Within r2SCAN meta-GGA, the point defect Na_La in rhombohedral perovskite LaCuO3 (site fraction 1/8) is found to have a unit cell dimension a of 5.450 Å, a c-axis lattice parameter of 13.17 Å, an average of the 9 shortest interatomic distances from the doping site of 2.733 Å and a lattice volume change on a per-atom basis of -1.454 %. a (010)-oriented Hf2Nb2CN2 surface (space group Imm2, No. 44) (thickness t = 11.2 Å) was studied in r2SCAN meta-GGA, where its surface energy per unit area equals 1.71 J/m². Au12In3Sb (space group Fmm2, No. 42) was studied in PET-OMat-S (machine-learned potential), where its E_f equals -0.10 eV atom⁻¹. Within SCAN+rVV10, Ca2N (space group R-3m) is found to have a density of states N(E) averaged over approximately E_F ± 0.4 eV of 0.280 states/eV per atom. Within r2SCAN meta-GGA, the point defect Sc_Ta in MgTa2Pd9 (space group P4/mmm, No. 123) (site fraction 1/8) (remark: doubtful) is found to have a density of states N(E) averaged over approximately E_F ± 0.4 eV of 0.171 states/eV per atom. The (100) surface of La2Ni2Ga (space group Cmmm) (5.9 Å film) was studied in r2SCAN meta-GGA, where its avg. NN distance r_NN equals 2.614 Å, its distance between the top and bottom atomic planes of the slab equals 4.021 Å and its minimum nearest-neighbour distance equals 2.465 Å. Ti3In (space group Fm-3m, No. 225) was studied in HSE06 hybrid DFT, where its density of states N(E) averaged over approximately E_F ± 0.4 eV equals 0.559 states/eV per atom, its spin polarization near the Fermi level equals -15.77 % and its largest on-site spin moment equals 1.744 μ_B. Within BEEF-vdW, Sc8Rh4Co2NiPd (space group P2/m, No. 10) (remark: doubtful: it includes the strain energy of another functional's geometry) is found to have an E_f of -0.76 eV atom⁻¹. Within PET-OMat-S (machine-learned potential), Y4Ni8AlGaGe6 (space group I-42m, No. 121) is found to have a G_H of 45.88 GPa, a Hill-averaged Young's modulus of 122.2 GPa, a maximum zone-centre phonon frequency ω_max of the modelled cell of 320.5 cm-1, a mixing energy relative to Y2Ni4GaGe3 and Y2Ni4AlGe3 in the P-4m2 structure of -0.337 meV atom⁻¹, a Hill-averaged Poisson ratio of 0.332 and a polycrystalline longitudinal sound velocity of 5.089 km/s. The point defect v_Zn^{0} (site 2 of 5) in La2Zn7Ga (space group P-4m2, No. 115) (supercell of 30 atoms) was studied in DFT-LDA, where its density of states N(E) averaged over approximately E_F ± 0.4 eV equals 0.569 states/eV per atom. Within DFT-LDA, the point defect v_Pt^{0} (site 3 of 3) in PdPt3Ge2 (space group Pmc21, No. 26) (relative to the pure elements, supercell of 24 atoms) (remark: doubtful: it includes the strain energy of another functional's geometry) is found to have an energy of formation of 0.62 eV. Within HSE06 hybrid DFT, the point defect H_i^{0} in Cd8S7Se (space group R3m, No. 160) (relative to the pure elements, supercell of 48 atoms) (remark: doubtful: it includes the strain energy of another functional's geometry) is found to have an energy of formation of 2.07 eV.